Q: What does PET-OMat-S (machine-learned potential) give for HfIrSn (space group F-43m)?
A: The incompressibility is 137 GPa.

Task: estimate the SevenNet-0 (machine-learned potential) result for Ca2Pd (space group I4/mmm).
Answer: incompressibility 27 GPa